compound; space group; system; functional; remark; result
Cd2Hg3Te5; Imm2; -; DFT (PBEsol); -; "shear modulus (Hill average) 14.01 GPa; Young's modulus (Hill average) 37.80 GPa; Poisson's ratio (Hill average) 0.349; longitudinal speed of sound in a polycrystal 2.920 km/s; transverse speed of sound in a polycrystal 1.407 km/s; elastic Debye temperature 144.9 K"
BaCoS2O8; C2/m; neutral O vacancy (site 3 of 3), 36-atom cell, from the pure elements; DFT (PBEsol); -; formation energy 3.0 eV
orthorhombic Cs2PdH2 (cesium palladium hydride); Pnnm, No. 58; (001) facet, film thickness 13.6 Å; r2SCAN meta-GGA; -; calculated band gap 1.9 eV
tetragonal Hf-Fe-In compound Hf2FeIn (110) surface; P4/mmm, No. 123; film thickness 6.4 Å; HISS; doubtful: it includes the strain energy of another functional's geometry; surface energy 1.9 J/m2
orthorhombic YCo2AlC (yttrium cobalt aluminum carbide); Cmcm, No. 63; -; DFT (PBEsol); -; bulk modulus 151 GPa
trigonal SrSiV2O8; P-3, No. 147; -; GAM; doubtful: the cell is unstable against strain in DFT; "elastic constant C44 38.16 GPa; Poisson's ratio (Hill average) 0.299; longitudinal speed of sound in a polycrystal 6.348 km/s; transverse speed of sound in a polycrystal 3.396 km/s; elastic Debye temperature 470.9 K"
triclinic Ti-Rh-Pt-Pd compound TiRhPtPd; P-1, No. 2; -; HISS+SOC; -; volume 14 Å³/atom
rhombohedral Hf3ZrC2N2; R3m, No. 160; neutral carbon-site vacancy (V(C)) (next to 6 Hf), 32 atoms per supercell, pure elements as reference; r2SCAN meta-GGA; -; formation energy 2.5 eV
monoclinic Zr4ZnO2 (zirconium zinc oxide); P21/m, No. 11; neutral zirconium on the zinc site (Zr(Zn)), 28 atoms/cell; DFT (PBEsol); -; density of states within about 0.4 eV of the Fermi level 0.513 states/eV per atom
orthorhombic RbIF; Fmmm, No. 69; -; HSE06 hybrid DFT; -; calculated band gap 2.6 eV
cubic Ag-Au-Sn compound AgAuSn (110) surface; F-43m, No. 216; film thickness 11.3 Å; rVV10; -; work function 4.6 eV
Mg2GaAl3O8; R3m; P substituting for O (next to 3 Al and 1 Mg), 1 in 32; r2SCAN+rVV10; -; "calculated widest gap near the Fermi level 1.611 eV; calculated gap between filled and empty levels 0.000 eV"
monoclinic Sc2TaNbO8 (scandium tantalum niobium oxide); C2, No. 5; nitrogen substitutional on oxygen (N(O)) (site 4 of 4), 1 out of 32; HSE06 hybrid DFT; -; substitution energy 5.5 eV
ScZr5Zn4; P4/mmm; Hg substituting for Zn (site 1 of 2), 1 in 16; DFT (PBEsol); doubtful: it relaxed to a cell whose proportions differ from the given one's by over 8%; substitution energy 0.0 eV
monoclinic Sr2MgTeO6; C2/m, No. 12; lutetium substitutional on strontium (Lu(Sr)), 1 out of 6; PET-OMAD-S (machine-learned potential); -; substitution energy 1.5 eV
orthorhombic TiSiGe; Fdd2, No. 43; neutral germanium-site vacancy (V(Ge)), 36 atoms/cell; DFT-LDA; -; density of states within about 0.4 eV of the Fermi level 0.471 states/eV per atom